TlIn3Cu2Cl4Br4 in Amm2 by PBEsol → average bond length from In to its 9 closest atoms 3.259 Å
TaNb3Ir8 in P1 by r²SCAN → density of electronic states g(E) within roughly 0.4 eV on either side of the Fermi level 0.628 states/eV per atom, mixing energy relative to TaIr2 and NbIr2 in the C2/m structure 0.175 meV per atom